{"compound": "face-centered cubic platinum", "system": "F_{i} migration, path: the lowest for long-range travel", "method": "DFT (PBEsol)", "remark": "this method missed its lab check", "activation volume for migration (positive when the barrier increases with pressure) [Å^3]": 0.3, "biaxial strain sensitivity of the activation energy for migration, (111) plane, tension positive, signed minimum over orientations [meV/%]": -98, "strain derivative of the migration barrier for biaxial strain in the (111) plane (tensile positive), maximum over orientations [meV/%]": 89, "minimum strain derivative of the migration barrier over orientations, uniaxial stress along [100] (tensile strain positive) [meV/%]": -9, "largest (most positive) strain coefficient of the migration energy among orientations, under uniaxial tension along [100] [meV/%]": 14}
{"compound": "diamond cubic elemental silicon", "space_group": "Fd-3m", "system": "Sn–vacancy pair moving on the Si sublattice, path: the lowest for long-range travel, charge -1", "method": "DFT (PBEsol)", "remark": "the same calculation in r2SCAN missed its lab check", "activation volume for migration (positive when the barrier increases with pressure) [Å^3]": -4.6, "biaxial strain sensitivity of the activation energy for migration, (001) plane, tension positive, signed minimum over orientations [meV/%]": -34, "strain derivative of the migration barrier for biaxial strain in the (001) plane (tensile positive), maximum over orientations [meV/%]": 125, "minimum strain derivative of the migration barrier over orientations, uniaxial stress along [110] (tensile strain positive) [meV/%]": -61, "largest (most positive) strain coefficient of the migration energy among orientations, under uniaxial tension along [110] [meV/%]": 111}
{"compound": "β-Ga2O3", "space_group": "C2/m", "system": "Mg migration by the interstitial mechanism, path: the lowest for long-range travel along one line, charge +2", "method": "DFT (PBEsol)", "remark": "a rival form or path lies close; not checked against measurements", "activation volume for migration (positive when the barrier increases with pressure) [Å^3]": -2.4, "∂Em/∂ε_biax in the (001) plane, tensile strain positive [meV/%]": -9, "strain sensitivity of the diffusion (migration) barrier, ∂Em/∂ε, uniaxial stress along [100], tension positive [meV/%]": -8}
{"compound": "cubic Y2O3", "space_group": "Ia-3", "system": "Cl migration by the interstitial mechanism, path: the lowest for long-range travel, charge -1", "method": "HSE06 hybrid DFT", "remark": "a rival form or path lies close; not checked against measurements", "activation volume for migration (positive when the barrier increases with pressure) [Å^3]": 2.2, "biaxial strain sensitivity of the activation energy for migration, (001) plane, tension positive, signed minimum over orientations [meV/%]": -63, "strain derivative of the migration barrier for biaxial strain in the (001) plane (tensile positive), maximum over orientations [meV/%]": 54, "minimum strain derivative of the migration barrier over orientations, uniaxial stress along [110] (tensile strain positive) [meV/%]": -57, "largest (most positive) strain coefficient of the migration energy among orientations, under uniaxial tension along [110] [meV/%]": 46}
{"compound": "HfO2", "space_group": "Pca21", "system": "B migration by the interstitial mechanism, path: the lowest for long-range travel along one line, charge -1", "method": "DFT (PBEsol)", "remark": "a rival form or path lies close; not checked against measurements", "activation volume for migration (positive when the barrier increases with pressure) [Å^3]": 3.8, "∂Em/∂ε_biax in the (001) plane, tensile strain positive [meV/%]": -8, "strain sensitivity of the diffusion (migration) barrier, ∂Em/∂ε, uniaxial stress along [100], tension positive [meV/%]": -11}
{"compound": "hafnium zirconate", "space_group": "Pc", "system": "B_{i} migration, an ordered alloy, path: the lowest for long-range travel along one line, charge +3", "method": "HSE06 hybrid DFT", "remark": "a rival form or path lies close; not checked against measurements", "activation volume for migration (positive when the barrier increases with pressure) [Å^3]": -1.1, "∂Em/∂ε_biax in the (001) plane, tensile strain positive [meV/%]": -15, "strain sensitivity of the diffusion (migration) barrier, ∂Em/∂ε, uniaxial stress along [100], tension positive [meV/%]": 4}
{"compound": "wurtzite aluminium nitride", "space_group": "P63mc", "system": "Mg_{i} migration, path: the lowest for long-range travel within one plane, charge +2", "method": "DFT (PBEsol)", "remark": "a rival form or path lies close; not checked against measurements", "activation volume for migration (positive when the barrier increases with pressure) [Å^3]": 1.3, "∂Em/∂ε_biax in the (001) plane, tensile strain positive [meV/%]": -30, "minimum strain derivative of the migration barrier over orientations, uniaxial stress along [100] (tensile strain positive) [meV/%]": -43, "largest (most positive) strain coefficient of the migration energy among orientations, under uniaxial tension along [100] [meV/%]": 17}
{"compound": "diamond-cubic germanium", "space_group": "Fd-3m", "system": "Ar_{i} migration, path: the lowest for long-range travel, charge 0", "method": "DFT (PBEsol)", "remark": "the same calculation in r2SCAN missed its lab check", "activation volume for migration (positive when the barrier increases with pressure) [Å^3]": 2.8, "∂Em/∂ε_biax in the (001) plane, tensile strain positive [meV/%]": -14, "minimum strain derivative of the migration barrier over orientations, uniaxial stress along [110] (tensile strain positive) [meV/%]": -69, "largest (most positive) strain coefficient of the migration energy among orientations, under uniaxial tension along [110] [meV/%]": 56}
{"compound": "C54 titanium disilicide", "space_group": "Fddd", "system": "H_{i} migration, path: the lowest for long-range travel along one line", "method": "r2SCAN meta-GGA", "remark": "a rival form or path lies close; not checked against measurements", "activation volume for migration (positive when the barrier increases with pressure) [Å^3]": 1.0, "∂Em/∂ε_biax in the (001) plane, tensile strain positive [meV/%]": -32, "strain sensitivity of the diffusion (migration) barrier, ∂Em/∂ε, uniaxial stress along [100], tension positive [meV/%]": -25}
{"compound": "wurtzite gallium mononitride", "space_group": "P63mc", "system": "La–vacancy pair moving on the Ga sublattice, path: the lowest for long-range travel within one plane, charge -3", "method": "HSE06 hybrid DFT", "remark": "a rival form or path lies close; not checked against measurements", "activation volume for migration (positive when the barrier increases with pressure) [Å^3]": 2.8, "∂Em/∂ε_biax in the (001) plane, tensile strain positive [meV/%]": -111, "minimum strain derivative of the migration barrier over orientations, uniaxial stress along [100] (tensile strain positive) [meV/%]": -75, "largest (most positive) strain coefficient of the migration energy among orientations, under uniaxial tension along [100] [meV/%]": -17}
{"compound": "Rh", "space_group": "Fm-3m", "system": "B migration by the interstitial mechanism, path: the lowest for long-range travel", "method": "r2SCAN meta-GGA", "remark": "the same calculation in PBEsol missed its lab check", "activation volume for migration (positive when the barrier increases with pressure) [Å^3]": 3.2, "biaxial strain sensitivity of the activation energy for migration, (111) plane, tension positive, signed minimum over orientations [meV/%]": -184, "strain derivative of the migration barrier for biaxial strain in the (111) plane (tensile positive), maximum over orientations [meV/%]": -47, "strain sensitivity of the diffusion (migration) barrier, ∂Em/∂ε, uniaxial stress along [100], tension positive [meV/%]": -22}
{"compound": "4H-carborundum", "space_group": "P63mc", "system": "Ge–vacancy pair moving on the Si sublattice, path: the lowest for long-range travel, charge 0", "method": "r2SCAN meta-GGA", "remark": "a rival form or path lies close; the pair may not be bound; not checked against measurements", "activation volume for migration (positive when the barrier increases with pressure) [Å^3]": 10.5}
{"compound": "α-Al2O3", "space_group": "R-3c", "system": "In migration by the interstitial mechanism, path: the lowest for long-range travel along one line, charge +1", "method": "r2SCAN meta-GGA", "remark": "a rival form or path lies close; not checked against measurements", "activation volume for migration (positive when the barrier increases with pressure) [Å^3]": 2.6, "∂Em/∂ε_biax in the (001) plane, tensile strain positive [meV/%]": -308, "minimum strain derivative of the migration barrier over orientations, uniaxial stress along [100] (tensile strain positive) [meV/%]": -162, "largest (most positive) strain coefficient of the migration energy among orientations, under uniaxial tension along [100] [meV/%]": -12}
{"compound": "zinc-blende gallium monoarsenide", "system": "N_{i} migration, path: the lowest for long-range travel, charge 0", "method": "DFT (PBEsol)", "remark": "the same calculation in r2SCAN missed its lab check", "activation volume for migration (positive when the barrier increases with pressure) [Å^3]": 3.3, "biaxial strain sensitivity of the activation energy for migration, (001) plane, tension positive, signed minimum over orientations [meV/%]": -62, "strain derivative of the migration barrier for biaxial strain in the (001) plane (tensile positive), maximum over orientations [meV/%]": 76, "minimum strain derivative of the migration barrier over orientations, uniaxial stress along [110] (tensile strain positive) [meV/%]": -34, "largest (most positive) strain coefficient of the migration energy among orientations, under uniaxial tension along [110] [meV/%]": 44}
{"compound": "periclase (magnesium monoxide)", "system": "Ga–vacancy pair moving on the Mg sublattice, path: the lowest for long-range travel, charge -1", "method": "HSE06 hybrid DFT", "remark": "a rival form or path lies close; not checked against measurements", "activation volume for migration (positive when the barrier increases with pressure) [Å^3]": 4.1, "biaxial strain sensitivity of the activation energy for migration, (001) plane, tension positive, signed minimum over orientations [meV/%]": -118, "strain derivative of the migration barrier for biaxial strain in the (001) plane (tensile positive), maximum over orientations [meV/%]": -26, "minimum strain derivative of the migration barrier over orientations, uniaxial stress along [110] (tensile strain positive) [meV/%]": -143, "largest (most positive) strain coefficient of the migration energy among orientations, under uniaxial tension along [110] [meV/%]": 31}
{"compound": "wurtzite zinc monoxide", "space_group": "P63mc", "system": "Ni–vacancy pair moving on the Zn sublattice, path: the lowest for long-range travel within one plane, charge -2", "method": "DFT (PBEsol)", "remark": "a rival form or path lies close; not checked against measurements", "activation volume for migration (positive when the barrier increases with pressure) [Å^3]": -5.8}
{"compound": "hcp titanium", "system": "W–vacancy pair moving on the Ti sublattice, path: the lowest for long-range travel within one plane", "method": "RPBE", "remark": "a rival form or path lies close; the same calculation in PBEsol missed its lab check", "activation volume for migration (positive when the barrier increases with pressure) [Å^3]": -1.5, "∂Em/∂ε_biax in the (001) plane, tensile strain positive [meV/%]": -29, "minimum strain derivative of the migration barrier over orientations, uniaxial stress along [100] (tensile strain positive) [meV/%]": -58, "largest (most positive) strain coefficient of the migration energy among orientations, under uniaxial tension along [100] [meV/%]": 56}
{"compound": "alpha-quartz silicon(IV) oxide", "space_group": "P3221", "system": "Pd_{i} migration, path: the lowest for long-range travel along one line, charge 0", "method": "r2SCAN meta-GGA", "remark": "a rival form or path lies close; not checked against measurements", "activation volume for migration (positive when the barrier increases with pressure) [Å^3]": 1.7, "∂Em/∂ε_biax in the (001) plane, tensile strain positive [meV/%]": -4, "minimum strain derivative of the migration barrier over orientations, uniaxial stress along [100] (tensile strain positive) [meV/%]": -24, "largest (most positive) strain coefficient of the migration energy among orientations, under uniaxial tension along [100] [meV/%]": 10}
{"compound": "MnP-type nickel monosilicide", "space_group": "Pnma", "system": "Zn–vacancy pair moving on the Ni sublattice, path: the lowest for long-range travel along one line", "method": "r2SCAN meta-GGA", "remark": "a rival form or path lies close; not checked against measurements", "activation volume for migration (positive when the barrier increases with pressure) [Å^3]": 9.2, "∂Em/∂ε_biax in the (001) plane, tensile strain positive [meV/%]": 94, "strain sensitivity of the diffusion (migration) barrier, ∂Em/∂ε, uniaxial stress along [100], tension positive [meV/%]": -44}